Task: estimate the binary-encounter-Bethe (BEB) theory on Hartree-Fock orbitals with an ωB97M-V threshold result for gaseous SiI(NMe2)2 (name: bis(dimethylamido)iodosilicon) (remark: not checked against measurements).
Answer: electron-impact ionization rate constant (Maxwellian EEDF, T_e = 2 eV) 1.2e-15 m³/s, electron-impact ionization rate constant (Maxwellian EEDF, T_e = 3 eV) 7.1e-15 m³/s, electron-impact ionization rate constant (Maxwellian EEDF, T_e = 5 eV) 3.8e-14 m³/s and electron-impact ionization rate constant (Maxwellian EEDF, T_e = 10 eV) 1.8e-13 m³/s